Computed values

[B2GP-PLYP-D3(BJ)//ωB97X-D3(BJ)] e + IrCl3(NH2) → NH2 + IrCl3+ + 2e (dissociative ionization, gas phase) (remark: not checked against measurements; spin-contaminated; a ground state's spin is unsure): thermodynamic threshold energy at 0 K = 11.78 eV
[r²SCAN-D4//ωB97X-D3(BJ)] gas-phase electron-impact dissociative ionization e + GaF2I → GaFI⁺ + F + 2e (remark: not checked against measurements): thermodynamic threshold energy at 0 K = 13.26 eV
[B2GP-PLYP-D3(BJ)//ωB97X-D3(BJ)] gas-phase dissociative electron attachment e⁻ + ZnH(hmds) → ZnH⁻ + hmds, hmds: bis(trimethylsilyl)amido (remark: not checked against measurements): thermodynamic threshold energy at 0 K = 3.44 eV
[PBE0-D3(BJ)//ωB97X-D3(BJ)] the gas-phase dissociative electron attachment e⁻ + Ga(C5Me5) → Ga + C5Me5⁻ (remark: not checked against measurements): thermodynamic threshold energy at 0 K = 2.10 eV